Simulation summary

| crystal | space group | system | functional | upper cut-off frequency enclosing 50% of the integrated spectral thermal conductivity κ(ω) [cm⁻¹] | upper cut-off frequency enclosing 90% of the integrated spectral thermal conductivity κ(ω) [cm⁻¹] |
|---|---|---|---|---|---|
| Ba3CaSn2 | Ibam | at 300 K | r2SCAN | 25 | 94 |
| Ca$_{9}$O$_{2}$F$_{14}$ | P$\bar{3}$ | temperature: 300 K | r2SCAN | 61 | 177 |
| K$_{3}$Tb(PO$_{4}$)$_{2}$ | P2$_{1}$/m | temperature: 300 K | r2SCAN | 54 | 181 |
| Al(OH)$_{3}$ | P2$_{1}$2$_{1}$2$_{1}$ | temperature: 300 K | r2SCAN | 114 | 228 |